crystal  system  method  remark  hafnium-177 hyperfine interaction tensor eigenvalue closest to zero [MHz]  intermediate-magnitude principal value of the ¹⁷⁷Hf hyperfine tensor [MHz]  principal component of A(¹⁷⁷Hf) with the largest absolute value [MHz]
ferroelectric orthorhombic hafnium(IV) oxide  carbon at the oxygen position, charge +1, spin 1/2, on the O site with 4 Hf at a mean 2.18 Å, about C1 symmetry, nucleus: Hf with 7 O at 2.04 to 2.25 Å, 4.52 Å from the atom with the most spin  DFT-HSE06  the electron may be partly the host's own; the isotropic part lacks core polarization  11.5  11.6  14.6